First-principles data

FeB-type TiSi 95° (-1 -1 0)/(-1 0 1) asymmetric GB
functional: PBEsol + Landauer transport
remark: the same calculation in r2SCAN missed its lab check on pure metals' clean boundaries; may depend on the cell's size; may not be converged
areal resistance: 5.54 fΩ m²
mean electron reflectivity: 58.4 %
specific Landauer conductance (per unit area): 0.1054 ×10¹⁵ S/m²

gaseous YMe2(OH), name: hydroxodimethylyttrium
functional: binary-encounter-Bethe (BEB) theory on Hartree-Fock orbitals with an ωB97M-V threshold
remark: not checked against measurements; Hartree-Fock's electronic state may differ from DFT's
electron-impact ionization rate constant (Maxwellian EEDF, Te = 2 eV): 5.6e-16 m³/s
electron-impact ionization rate constant (Maxwellian EEDF, Te = 3 eV): 3.8e-15 m³/s
electron-impact ionization rate constant (Maxwellian EEDF, Te = 5 eV): 2.1e-14 m³/s
electron-impact ionization rate constant (Maxwellian EEDF, Te = 10 eV): 9.8e-14 m³/s

a-SiO2 with an OH site density of 4.1 sites/nm², reaction O-[C3H9Si]* + MoCp2H2 → O-MoH(C5H5)2* + [C3H9Si]H (MoCp2H2 = bis(cyclopentadienyl)dihydridomolybdenum) at a full inhibitor layer of (dimethylamino)trimethylsilane (bound by SiMe3(NMe2) + H* → SiC3H9* + C2H7N; 2.8 per nm²), less one molecule per cell,, 1.45 nm² of surface per supercell
functional: optB88-vdW//r²SCAN+rVV10
remark: not checked against measurements; from a constrained structure, not a true saddle; one patch of a glass that a learned potential made; the slab has a lower form
saddle-point energy relative to the isolated reactants: 2.26 eV
energy barrier with respect to the adsorbed state: 3.19 eV

indium gallium zinc oxide (InGaZnO4) (P2/m, no. 10), In-site vacancy, Ga and Zn ordered in rows, charge -1, spin 1, on the In site with 6 O at a mean 2.19 Å, about C2h symmetry, nucleus: Zn with 5 O at 1.96 to 2.21 Å, 2.02 Å from the atom with the most spin, mean of 2 alike
functional: DD-PBE0 on HSE06 geometries
remark: this charge is never the stable one; the isotropic part lacks core polarization
a_iso(⁶⁷Zn): -8.59 MHz
axial hyperfine parameter b(⁶⁷Zn) (where A∥ = a + 2b): 0.96 MHz

brookite TiO2 with 1 Mg for Ti and 1 O vacancy in 16 formula units, lowest arrangement found, stress-free, space group P1
functional: HSE06 on r²SCAN+rVV10 geometries
remark: not checked against measurements; the brookite cell's phonons weren't tested
theoretical band-gap energy: 3.98 eV

elemental tantalum (Ta) (Im-3m, no. 229), Rh_Ta at the (112) CTB, translated along the interface relative to the ideal geometry
functional: RPBE on r²SCAN geometries
remark: not checked against measurements
ΔE_seg (site adjacent to the fault plane, nearest position, negative = segregation favored): 0.131 eV
E_seg at the most stable site near the fault, negative for binding: 0.114 eV

a free-standing (101) film of 8 cation layers cut from tetragonal (P42/nmc) ZrO2, indexed on a 3.6 × 3.6 × 5.2 Å cell, with 4 H2O taken up on each face per 45 Å² cell
functional: r²SCAN+rVV10
remark: not checked against measurements
mean cation q_Bader (cation layer 1 from the surface, two-face average): 2.69 e
mean cation q_Bader (cation layer 2 from the surface, two-face average): 2.69 e
mean cation q_Bader (cation layer 3 from the surface, two-face average): 2.69 e
mean cation q_Bader (cation layer 4 from the surface, two-face average): 2.69 e

rutile-based superlattice of TiO2 and GeO2 layered parallel to the (101) plane, cation planes per layer: 2/1, stress-free, SG P21/c, axes: ideal rutile, single domain, const. strain, T = 0 K
functional: DFT-PBEsol
remark: the same calculation in r2SCAN+rVV10 missed its lab check; undoped rutile TiO2 comes out much too soft
mean static dielectric constant ε0: 39.9
static permittivity ε⊥ perpendicular to the layers: 37.6
static relative permittivity along the a axis: 34.9
zero-frequency dielectric constant for E ∥ b: 47.3
static permittivity parallel to the c axis: 37.5